First-principles data

HSE06 predicts that Sb2O3 (Fd-3m) has a calculated min. direct gap of 4.51 eV and a calculated fundamental gap including spin–orbit effects of 4.23 eV. Measurements on it find a band gap of 4.2 eV (senarmontite). Measurements on Sb2O3 (orthorhombic, Pccn) find an optical gap of 3.3 eV.
HSE06 predicts that Ba₂Zr₆BCl₁₇ (I4/m) has a calculated min. direct gap of 1.78 eV.
HSE06 gives Ba₂Sr₂HfZr₃O₁₂ (P2₁/c) a calculated min. direct gap of 5.13 eV and a calculated fundamental gap including spin–orbit effects of 5.11 eV.
r2SCAN+rVV10 gives Cs₃Bi₂Cu₃O₆ (R3̄m) a calculated min. direct gap of 1.51 eV.
HSE06 predicts that La4Nd2O9 (P-3m1) (remark: 4f levels left out) has a calculated min. direct gap of 5.44 eV.
HSE06 predicts that BaLaInSiO₆ (F4̄3m) has a calculated min. direct gap of 4.55 eV.
HSE06 predicts that Ti3Pt2CuInSn2 (Imm2) has a calculated min. direct gap of 0.85 eV and a calculated fundamental gap including spin–orbit effects of 0.66 eV.
r2SCAN+D4 gives Bi2S3 (R-3m) a calculated min. direct gap of 1.06 eV. Measurements on Bi2S3 (Pnma) find a smallest direct gap of 1.7 eV (electrodeposited film).